Calculated properties

DFT-r2SCAN run on CuIn3Sb2S2 in P-4m2 finished: theoretical density = 5.367 g cm⁻³, average distance from each atom to its closest neighbor = 2.587 Å, a-axis length = 4.388 Å, c-axis length = 11.50 Å, average nearest-neighbor distance at the 4-coordinate S site = 2.487 Å
DFT-r2SCAN run on BiTaO4 in Pnna finished: median optical transition energy = 6.643 eV
DFT-PBEsol run on PdAg2Zn2 in R-3m finished: reflectance (589 nm) = 75.23 %, real part of the complex refractive index at 589 nm = 1.172, extinction coefficient κ (λ = 589 nm) = 3.768, real part of the complex refractive index at 193 nm = 1.312, extinction coefficient κ (λ = 193 nm) = 1.498
DFT-HSE06 run on Ga2Al2PAs3 in P3m1 finished: theoretical smallest direct gap = 1.970 eV
DFT-PBEsol run on MnCo2Pt8 in C2/m, -1% biaxial strain in the (100) plane finished: atomic volume = 14.0 A^3/atom
HSE06+D3 run on C2Cl4N3P in Cmcm finished: a-axis length = 7.291 Å, cell length b = 12.88 Å, c-axis length = 8.769 Å, theoretical density = 1.927 g cm⁻³, average distance from each atom to its closest neighbor = 1.553 Å, distance from nitrogen to the closest atom in its first coordination shell = 1.306 Å
HSE06+BSE run on C4H12F4O2Te2Pb2 in P-1, external pressure of 4.5 GPa finished: binding energy of the lowest Q = 0 exciton = 0.646 eV, energy of the lowest optically active exciton = 3.542 eV, BSE refractive index at 589 nm = 2.131
r²SCAN+D3(BJ) run on CBr3F3Ge in C2/m, at 1 GPa finished: harmonic average of the effective mass of holes over crystal directions = 1.734 m_0
PET-OMat-S (machine-learned potential) run on CoNi3Si2 in P-6m2 finished: shear modulus (VRH average) = 51.95 GPa, VRH-averaged elastic modulus E = 143.9 GPa, C11 = 316.9 GPa, C12 = 241.2 GPa, C13 = 115.1 GPa, C33 = 325.2 GPa
DFT-HSE06 run on CuAl2O4 in Fd-3m (remark: doubtful: the run may have ended in a false, metastable or unconverged electronic or spin state) finished: largest local magnetic moment (spin contribution) = 0.652 μ_B
HSEsol run on BiNi2GaO6 in R3 finished: largest local magnetic moment (spin contribution) = 1.679 μ_B
DFT (LDA) run on CrCu5 in C2/m finished: magnetic moment = 0.00 μB/atom
DFT-r2SCAN run on In2AlN2Sb in P3m1 finished: theoretical density = 5.880 g cm⁻³, average distance from each atom to its closest neighbor = 2.145 Å, a-axis length = 3.487 Å, c-axis length = 21.80 Å, average nearest-neighbor distance at the 4-coordinate Sb site = 2.998 Å
MS0 run on CdZn4O5 in I4/mmm (remark: doubtful: it includes the strain energy of another functional's geometry) finished: ΔH_f = -1.24 eV atom⁻¹
rVV10 run on HfTiMoS6 in R3 finished: DOS within ~0.2 eV of E_F = 0.450 states/eV per atom, spin polarisation near the Fermi level = 53.25 %, largest local magnetic moment (spin contribution) = 1.283 μ_B
DFT-r2SCAN run on Ca2ScRuO6 in C2/m, keeping the Sr2ScRuO6 lattice finished: magnetic moment = 0.30 μB/atom